Calculated properties

r²SCAN gives Gd substituting for Pb in rock-salt PbSe (Fm-3m) (1 in 16) a theoretical maximum bandgap in the neighbourhood of the Fermi energy of 0.771 eV and a theoretical electronic gap between occupied and empty levels of 0.000 eV. As measured, undoped PbSe (halite, Fm-3m) has a band gap of 0.27 eV.

r²SCAN predicts that ZnCdGe2O6 (R3) has a cell volume per atom of 10.0 Å3/atom.

GGA-PBEsol predicts that Mn2Ca2P2N(010) (C2/m) (5.5 Å thick film) has a magnetic moment per atom of 0.25 μ_B/atom.

r²SCAN gives Cs3ClBr2(10-10) (P-3m1) (4.3 Å thick film) a valence band maximum below the vacuum level of 5.19 eV.

PET-OMat-S (machine-learned potential) gives Al_In in indium bismuthide (InBi) (P4/nmm) (on 1 of 16 sublattice sites) a substitution energy E_sub of 0.44 eV.

PBEsol+SOC gives AlFe3Si2 (P4/mmm) a D(E) averaged from about 0.4 eV below to about 0.4 eV above E_F of 0.628 states/eV per atom.

r²SCAN predicts that Y_Sr in ZnPt2MgSr (I-4m2) (on 1 of 5 sublattice sites) has a lattice parameter a of 4.123 Å, a length of lattice vector c of 11.84 Å, a ⟨d_NN⟩ (dopant site, 16-fold coordination) of 3.380 Å and a ΔV/V (per-atom volumes) of -1.650 %.

HSE predicts that Au2In (Cmc21) has a theoretical band gap of 0.00 eV.

PET-OMAD-S (machine-learned potential) gives Ti_Hf^{0} in In2Ti4Hf2C (I4/mmm) (36-site supercell, all Δμ = 0 relative to the elemental phases) (remark: doubtful: it relaxed to a cell whose proportions differ from the given one's by over 8%) a formation energy of -0.03 eV.

GGA-PBEsol gives Hg_Zn in ordered Zn0.25Cd0.75Se (P-43m) (on 1 of 4 sublattice sites) a theoretical maximum bandgap in the neighbourhood of the Fermi energy of 0.458 eV and a theoretical electronic gap between occupied and empty levels of 0.458 eV.

DFT-LDA gives Cd_Ag (4-fold site) in Al4ZnAg3Sr2 (C222) (on 1 of 9 sublattice sites) a D(E) averaged from about 0.4 eV below to about 0.4 eV above E_F of 0.464 states/eV per atom.

MACE-MPA-0+D3(BJ) (machine-learned potential) predicts that ordered HfSn0.5Ge0.5O4 (I-4m2) has a transverse sound velocity v_t of the polycrystalline aggregate of 2.772 km s⁻¹ and a θ_D^el of 400.7 K.

PET-OMAD-S (machine-learned potential) predicts that InB2P2As (P3m1) has a frequency of the lowest Γ-point optical mode (negative values denote imaginary frequencies) of 60.59 cm⁻¹.

GGA-PBEsol predicts that V_O^{0} (next to 2 Ta) in Ta2ScK3O9 (P-3m1) (30-site supercell, all Δμ = 0 relative to the elemental phases) has a formation energy of -0.11 eV.

PET-OMat-S (machine-learned potential) gives Cr_Pd in pyrite-type palladium pernitride (Pa-3) (on 1 of 16 sublattice sites) a substitution energy E_sub of -1.10 eV.

r²SCAN predicts that Ni3Pt4Mo (C2/m) (remark: doubtful) has a spin polarization near E_F of -31.18 %.